DFT results

formula	symmetry	system	theory	remark	result
monoclinic ZrO2	#14	(Sr_Zr + Nb_Zr) complex, net charge -1 e	r²SCAN	-	Bader charge of one O atom 2.9 Å from the defect center (higher value of the 2 types at that distance) -1.24 e; Bader partial charge q on one oxygen atom lying 3.0 Å from the defect center -1.27 e; Bader partial charge q on one oxygen atom lying 3.1 Å from the defect center -1.35 e; Bader partial charge q on one oxygen atom lying 3.5 Å from the defect center -1.35 e; Bader partial charge q on one oxygen atom lying 3.8 Å from the defect center -1.33 e; Bader partial charge q on one oxygen atom lying 3.9 Å from the defect center -1.34 e
alpha-quartz SiO2	#154	(Li_i + Hf_Si) complex, charge +1, atom: O with 1 Si at 1.63 Å, 1 Hf at 1.97 Å and 1 Li at 1.98 Å, 2.0 Å from the defect	r²SCAN	-	ground-state partial charge on oxygen from Bader analysis -1.47 e; defect-induced change in the Bader charge on oxygen 0.15 e
Ge(100)-(2×1) with the dangling bond of every dimer atom saturated by one Cl	-	O atom (in O4Ru; bonded to Ru) of reacted RuO4 (inserted into a surface bond), 0.78 nm⁻² coverage	r2SCAN on r2SCAN+rVV10 geometries	other products may be lower; less sure, as electrons probably drifted into a level that the hole pulls down	q_Bader(O) with the core hole (hole charge included) -0.41 e; increase in the adsorbate's Bader electron population with the core hole (an overestimate of the charge transfer) 0.63
adsorbate-free W(110)	-	O atom (in C3NiO3; bonded to C) of the adsorbed product of the step Ni(CO)4 → Ni(CO)3* + CO*, 0.88 nm⁻² coverage	r2SCAN on r2SCAN+rVV10 geometries	the product may have lower forms	Bader effective charge of oxygen in the ground state -1.12 e
HfO2(001) (monoclinic, hydroxylated, bridging OH at 7.6 nm⁻²)	-	O atom (bonded to C, and to Hf of the surface) of intact adsorbed acetylacetone (enol), 0.95 nm⁻² coverage	r2SCAN on r2SCAN+rVV10 geometries	at best metastable, as a reacted form is lower	Bader effective charge of oxygen in the ground state -1.24 e; q_Bader(O) with the core hole (hole charge included) -0.74 e; increase in the adsorbate's Bader electron population with the core hole (an overestimate of the charge transfer) 0.14
a-Ta2O5 functionalized with OH at 4.7 groups/nm²	-	surface O atom (bonded to 2 Ta, and to Ta of the adsorbate; 2.0 Å below the adsorbate-free surface's top heavy atom) beside the adsorbed product of the step O-H* + O-TaCl4* → (O)2TaCl3* + HCl (earlier: TaCl5 binds at O-H and loses Cl as HCl), 0.79 nm⁻² coverage	r2SCAN on r2SCAN+rVV10 geometries	one small patch, and a learned potential made the glass; the surface is metastable, as it has a lower form; the product may have lower forms	Bader effective charge of oxygen in the ground state -1.24 e; q_Bader(O) with the core hole (hole charge included) -0.78 e
hexagonal La2O3	-	(H_i + Al_La) complex, net charge -1 e	r²SCAN	-	Bader partial charge q on one oxygen atom lying 0.7 Å from the defect center -1.52 e; Bader partial charge q on one lanthanum atom lying 2.0 Å from the defect center 2.06 e; q_Bader(La) averaged over 2 atoms 2.5 Å from the defect center 2.08 e; Bader partial charge q on one oxygen atom lying 2.6 Å from the defect center -1.49 e; Bader partial charge q on one oxygen atom lying 2.7 Å from the defect center -1.36 e; Bader partial charge q on one oxygen atom lying 2.8 Å from the defect center -1.36 e
cubic Y2O3	Ia-3	Al on Y's site next to Hf on Y's site, charge +1, on the Y site with 6 O at 2.25 to 2.33 Å and the Y site with 6 O at 2.28 Å	r²SCAN	-	Bader partial charge q on one oxygen atom lying 3.1 Å from the defect center -1.44 e; Bader partial charge q on one oxygen atom lying 3.6 Å from the defect center -1.55 e; Bader partial charge q on one yttrium atom lying 3.9 Å from the defect center 2.22 e; Bader partial charge q on one oxygen atom lying 3.9 Å from the defect center -1.45 e; Bader partial charge q on one oxygen atom lying 4.0 Å from the defect center -1.44 e; Bader partial charge q on one yttrium atom lying 4.2 Å from the defect center 2.21 e
(010) β-Ga2O3 hydroxylated to 5.8 bridging and 5.8 terminal OH/nm²	-	surface O atom (bonded to 2 Ga, and to Zr of the adsorbate; 1.7 Å below the adsorbate-free surface's top heavy atom) beside the adsorbed product of the step O-H* + ZrCl4 → O-ZrCl3* + HCl, 0.73 nm⁻² coverage	r2SCAN on r2SCAN+rVV10 geometries	the product may have lower forms	Bader effective charge of oxygen in the ground state -1.29 e; q_Bader(O) with the core hole (hole charge included) -0.78 e
hydroxylated α-Al2O3(0001) (5.1 terminal OH/nm², 5.1 bridging OH/nm²)	-	surface O atom (bonded to 2 H and Al; donating an H bond to O; 0.1 Å below the adsorbate-free surface's top heavy atom) beside intact adsorbed aniline, 0.73 nm⁻² coverage	r2SCAN on r2SCAN+rVV10 geometries	at best metastable, as a reacted form is lower; a bond of the surface opens	Bader effective charge of oxygen in the ground state -1.39 e; q_Bader(O) with the core hole (hole charge included) -0.92 e
rutile TiO2	P42/mnm	vanadium (V, which isn't a vacancy) on Ti's site, charge +1, atom: O with 1 V at 1.76 Å and 2 Ti at 2.08 to 2.13 Å, 1.8 Å from the defect	r²SCAN	-	ground-state partial charge on oxygen from Bader analysis -1.05 e; defect-induced change in the Bader charge on oxygen 0.12 e
orthorhombic Hf0.5Zr0.5O2 thin film between (111)-oriented TiN electrodes, with 5.6 additional oxygen atoms per square nanometer	-	O atom (bonded to 2 Hf at 2.12 to 2.23 Å and 2 Zr at 2.14 to 2.18 Å; 2.8 Å from the defect's centre; 4.2 Å into the orthorhombic Hf0.5Zr0.5O2 from the electrode's outer plane that the polarization points towards) at interstitial N (1.5 Å outside the electrode's outer plane that the polarization points towards) in a stack	r²SCAN	one small model of the interface; the oxide has a head-to-head domain wall; includes a wider rearrangement of the stack	Bader atomic charge QB(O) in the electronic ground state -1.35 e